Simulation summary

ωB97M-V//ωB97X-D3(BJ) predicts that gaseous AlH(OtBu) (name: (tert-butoxo)hydridoaluminium) (remark: not checked against measurements) has a vertical IE of 7.33 eV, an IE_ad (rearranged cation structure) of 6.46 eV, a vertical electron affinity of 0.78 eV, an adiabatic EA of 1.22 eV and a vertical detachment energy of the anion of 1.55 eV. PBE0-D3(BJ)//ωB97X-D3(BJ) gives gaseous Ir(acac)(C2H4) (name: (acetylacetonato)(ethylene)iridium) (remark: not checked against measurements) a vertical IE of 6.84 eV, an adiabatic IP of 6.77 eV, a vertical electron affinity of 0.51 eV, an adiabatic EA of 1.17 eV and a vertical detachment energy of the anion of 1.77 eV. r2SCAN-D4//ωB97X-D3(BJ) predicts that gaseous Hf(CH2SiMe3)Cl3 (name: trichloro(trimethylsilylmethyl)hafnium) (remark: not checked against measurements) has a vertical IE of 9.34 eV, an IE_ad (rearranged cation structure) of 8.73 eV, a vertical electron affinity of 0.25 eV, an adiabatic EA of 0.80 eV and a vertical detachment energy of the anion of 1.93 eV. ωB97M-V//ωB97X-D3(BJ) predicts that gaseous TiFCl (name: chlorofluorotitanium) has a vertical IE of 8.20 eV. CCSD(T)//ωB97X-D3(BJ) gives gaseous NbO (name: niobium monoxide) (remark: not checked against measurements) a vertical IE of 7.18 eV, a vertical electron affinity of 1.22 eV, an adiabatic EA of 1.26 eV and a vertical detachment energy of the anion of 1.26 eV. B2GP-PLYP-D3(BJ)//ωB97X-D3(BJ) gives gaseous BCl3(py) (name: trichloro(pyridine)boron) (remark: not checked against measurements) a vertical IE of 9.98 eV, an adiabatic IP of 9.41 eV, a vertical electron affinity of 0.80 eV, an adiabatic EA of 1.22 eV and a vertical detachment energy of the anion of 1.45 eV. B2GP-PLYP-D3(BJ)//ωB97X-D3(BJ) predicts that gaseous RhI4 (name: rhodium tetraiodide) (remark: not checked against measurements) has a vertical IE of 8.04 eV. r2SCAN-D4//ωB97X-D3(BJ) predicts that gaseous RuOF3 (name: trifluorooxoruthenium) (remark: not checked against measurements) has a vertical IE of 10.65 eV, an adiabatic IP of 10.45 eV and a vertical electron affinity of 2.37 eV. ωB97M-V//ωB97X-D3(BJ) predicts that gaseous PO(OH)2 (name: dihydroxooxophosphorus) (remark: not checked against measurements) has a vertical IE of 9.45 eV, an adiabatic IP of 8.01 eV, a vertical electron affinity of 1.40 eV, an adiabatic EA of 2.46 eV and a vertical detachment energy of the anion of 3.27 eV. ωB97M-V//ωB97X-D3(BJ) gives gaseous ZrO (name: zirconium monoxide) (remark: not checked against measurements; a ground state's spin is unsure; spin-contaminated; not a one-electron transition, so may not be a spectrum's first strong band) a vertical IE of 6.70 eV. ωB97M-V//ωB97X-D3(BJ) predicts that gaseous Ge(dmamp) (name: (1-dimethylamino-2-methyl-2-propoxo)germanium) (remark: not checked against measurements) has a vertical IE of 5.35 eV, an adiabatic IP of 5.12 eV, an adiabatic electron affinity including structural rearrangement of the anion of 0.13 eV and a vertical detachment energy of the rearranged negative ion of 0.84 eV. r2SCAN-D4//ωB97X-D3(BJ) gives gaseous Fe(dmbd) (name: (2,3-dimethylbutadiene)iron) (remark: not checked against measurements) a vertical IE of 6.54 eV, an adiabatic IP of 6.25 eV and a vertical electron affinity of 0.48 eV. r2SCAN-D4//ωB97X-D3(BJ) predicts that gaseous AlH2Et (name: ethyldihydridoaluminium) (remark: this method's mean absolute error is over its lab check's limit) has a vertical IE of 9.52 eV. ωB97M-V//ωB97X-D3(BJ) predicts that gaseous Si(vinyl)3 (name: trivinylsilicon) (remark: not checked against measurements) has a vertical IE of 6.56 eV, an adiabatic IP of 5.92 eV, a vertical electron affinity of 0.80 eV, an adiabatic EA of 1.35 eV and a vertical detachment energy of the anion of 1.89 eV. CCSD(T)//ωB97X-D3(BJ) predicts that gaseous Sn(SiH3)3 (name: tris(silyl)tin) (remark: not checked against measurements) has a vertical IE of 7.46 eV, an adiabatic IP of 6.82 eV, a vertical electron affinity of 1.81 eV, an adiabatic EA of 2.61 eV and a vertical detachment energy of the anion of 3.38 eV. ωB97M-V//ωB97X-D3(BJ) gives gaseous BaMe2 (name: dimethylbarium) (remark: not checked against measurements) a vertical IE of 6.99 eV, an adiabatic IP of 6.29 eV, a vertical electron affinity of 0.41 eV, an adiabatic EA of 0.48 eV and a vertical detachment energy of the anion of 0.48 eV. PBE0-D3(BJ)//ωB97X-D3(BJ) predicts that gaseous LaMe2 (name: dimethyllanthanum) (remark: not checked against measurements) has a vertical IE of 5.35 eV, an adiabatic IP of 5.21 eV, a vertical electron affinity of 0.68 eV, an adiabatic EA of 0.71 eV and a vertical detachment energy of the anion of 0.72 eV. B2GP-PLYP-D3(BJ)//ωB97X-D3(BJ) gives gaseous SeEtCl (name: chloro(ethyl)selenium) (remark: not checked against measurements) a vertical IE of 8.69 eV, an adiabatic IP of 8.61 eV, a vertical electron affinity of 0.05 eV and an adiabatic EA of 1.46 eV. CCSD(T)//ωB97X-D3(BJ) gives gaseous BEt (name: ethylboron) a vertical IE of 8.67 eV. r2SCAN-D4//ωB97X-D3(BJ) gives gaseous Ru(EtCp)Et(CO) (name: carbonyl(ethyl)(ethylcyclopentadienyl)ruthenium) (remark: not checked against measurements) a vertical IE of 7.30 eV, an adiabatic IP of 6.88 eV, an adiabatic electron affinity including structural rearrangement of the anion of 0.77 eV and a vertical detachment energy of the rearranged negative ion of 1.71 eV. B2GP-PLYP-D3(BJ)//ωB97X-D3(BJ) gives gaseous RuOF4 (name: tetrafluorooxoruthenium) (remark: not checked against measurements; spin-contaminated) a vertical IE of 12.18 eV and an adiabatic IP of 12.10 eV. PBE0-D3(BJ)//ωB97X-D3(BJ) gives gaseous P(OEt)3 (name: triethoxyphosphine) (remark: not checked against measurements) a vertical IE of 8.70 eV and an adiabatic IP of 7.65 eV. B2GP-PLYP-D3(BJ)//ωB97X-D3(BJ) gives gaseous ClNO (name: nitrosyl chloride) (remark: not checked against measurements) a vertical IE of 11.32 eV, an adiabatic ionization potential (cation consists of loosely bound fragments) of 10.47 eV, a vertical electron affinity of 1.12 eV, an EA (adiabatic, anion made up of loosely associated fragments) of 2.21 eV and a negative-ion vertical detachment energy (ion made up of loosely held fragments) of 3.46 eV. r2SCAN-D4//ωB97X-D3(BJ) gives gaseous Ir(cod) (name: (1,5-cyclooctadiene)iridium) (remark: not checked against measurements) a vertical IE of 5.88 eV, an adiabatic IP of 5.81 eV, a vertical electron affinity of 0.46 eV, an adiabatic EA of 0.56 eV and a vertical detachment energy of the anion of 0.61 eV. PBE0-D3(BJ)//ωB97X-D3(BJ) predicts that gaseous BCl2(Me-amd) (name: dichloro(N,N'-dimethylacetamidinato)borane) (remark: not checked against measurements) has a vertical IE of 8.52 eV, an adiabatic IP of 8.16 eV, an adiabatic EA of 0.12 eV and a vertical detachment energy of the anion of 1.57 eV. ωB97M-V//ωB97X-D3(BJ) predicts that gaseous EtNH2 (name: ethylamine) has a vertical IE of 9.49 eV and an adiabatic IP of 8.72 eV. ωB97M-V//ωB97X-D3(BJ) gives gaseous Ru(acac)2 (name: bis(acetylacetonato)ruthenium) (remark: not checked against measurements) a vertical IE of 6.85 eV, an adiabatic IP of 6.55 eV, a vertical electron affinity of 0.90 eV, an adiabatic EA of 0.97 eV and a vertical detachment energy of the anion of 0.96 eV. r2SCAN-D4//ωB97X-D3(BJ) gives gaseous SiH3(NEt2) (name: (diethylamino)silane) (remark: not checked against measurements) a vertical IE of 8.01 eV and an adiabatic IP of 7.59 eV. r2SCAN-D4//ωB97X-D3(BJ) predicts that gaseous SeH(OiPr) (name: hydrido(isopropoxo)selenium) (remark: not checked against measurements) has a vertical IE of 8.88 eV, an adiabatic EA of 0.88 eV and a vertical detachment energy of the anion of 2.24 eV. B2GP-PLYP-D3(BJ)//ωB97X-D3(BJ) gives gaseous BMeBr (name: bromo(methyl)boron) (remark: not checked against measurements) a vertical IE of 7.91 eV, a vertical electron affinity of 0.24 eV, an adiabatic EA of 0.69 eV and a vertical detachment energy of the anion of 1.37 eV. PBE0-D3(BJ)//ωB97X-D3(BJ) predicts that gaseous TaCl3(NMe2) (name: trichloro(dimethylamido)tantalum) (remark: not checked against measurements) has a vertical IE of 6.85 eV, an adiabatic IP of 6.40 eV and a vertical electron affinity of 0.58 eV. ωB97M-V//ωB97X-D3(BJ) predicts that gaseous GeH2Ph (name: dihydrido(phenyl)germanium) (remark: not checked against measurements) has a vertical IE of 7.53 eV, an adiabatic IP of 6.77 eV, a vertical electron affinity of 1.11 eV, an adiabatic EA of 1.75 eV and a vertical detachment energy of the anion of 2.24 eV.